## Hf2Zr2C3N (R-3m), +1% biaxial strain in the (0001) plane, other dimensions held
DFT (r2SCAN) results
calculated band gap E_g: 0.00 eV